Simulation summary

formula  symmetry  case  functional  remark  mean electron mass [electron masses]
C16H11N3  P-1  at 2 GPa  HLE16  doubtful  9.32
γ-tellurium(IV) oxide  -  under uniaxial strain of -1% in the [001] direction  rVV10  doubtful: it relaxed to a cell whose proportions differ from the given one's by over 8%  0.65